DFT results

PBEsol ΔSCF on r²SCAN+rVV10 geometries predicts that a surface Zr atom (bonded to 6 O, and to S of the adsorbate; 1.1 Å below the adsorbate-free surface's top heavy atom) beside intact adsorbed MeSH on clean (-111)-oriented monoclinic ZrO₂ surface (at a coverage of 0.75/nm²) (remark: its lab check passed, but had no case like this; at best metastable, as a reacted form is lower; less sure for a transition metal in a compound) has a binding energy offset of the zirconium 3d5/2 photoemission peak from the substrate's own peak of 0.06 eV.